{"compound": "(100)-oriented LAO surface", "space_group": "I4/mcm, #140", "system": "d_slab = 8.1 Å", "method": "WC", "remark": "doubtful: it includes the strain energy of another functional's geometry", "surface formation energy [J/m^2]": 1.60}
{"compound": "(010)-oriented Ba3Al2Si2 surface", "space_group": "Immm, #71", "system": "d_slab = 12.5 Å", "method": "r2SCAN", "remark": "doubtful: it includes the strain energy of another functional's geometry", "surface formation energy [J/m^2]": 0.82}
{"compound": "(0001)-oriented tantalum digermanide surface", "space_group": "P6222, #180", "system": "d_slab = 6.8 Å", "method": "CHGNet 0.3.0 (machine-learned potential)", "surface formation energy [J/m^2]": 0.77}
{"compound": "(001)-oriented B31 manganese phosphide surface", "system": "d_slab = 8.8 Å", "method": "SevenNet-l3i5 (machine-learned potential)", "surface formation energy [J/m^2]": 1.75}
{"compound": "(110)-oriented iron monoaluminide surface", "space_group": "Pm-3m, #221", "system": "d_slab = 10.2 Å", "method": "PBE+rVV10L", "remark": "doubtful: it includes the strain energy of another functional's geometry", "surface formation energy [J/m^2]": 2.22}
{"compound": "BaSrO2", "space_group": "P4/mmm", "system": "(110) surface, 5.4 Å film", "method": "optB88-vdW", "remark": "doubtful: it includes the strain energy of another functional's geometry", "surface formation energy [J/m^2]": 0.53}
{"compound": "(010)-oriented β-zirconium monosilicide surface", "system": "d_slab = 14.9 Å", "method": "PBE", "surface formation energy [J/m^2]": 2.00}
{"compound": "(11-20)-oriented ordered Cd0.5Hg0.5S0.5Se0.5 surface", "space_group": "R3m, #160", "system": "d_slab = 6.5 Å", "method": "PBE", "surface formation energy [J/m^2]": 0.24}
{"compound": "(100)-oriented disodium tellurite surface", "space_group": "Pma2, #28", "system": "d_slab = 5.3 Å", "method": "PET-OMAD-S (machine-learned potential)", "surface formation energy [J/m^2]": 0.39}
{"compound": "(001)-oriented C49 titanium disilicide surface", "space_group": "Cmcm, #63", "system": "d_slab = 5.4 Å", "method": "SevenNet-l3i5 (machine-learned potential)", "surface formation energy [J/m^2]": 1.78}
{"compound": "(11-20)-oriented ordered AgTa0.5Nb0.5O3 surface", "space_group": "R-3, #148", "system": "d_slab = 8.2 Å", "method": "PBEsol", "surface formation energy [J/m^2]": 1.01}
{"compound": "Fe4Co", "space_group": "C2/c", "system": "(001) surface, 6.6 Å film", "method": "PBEsol", "remark": "doubtful", "surface formation energy [J/m^2]": 4.07}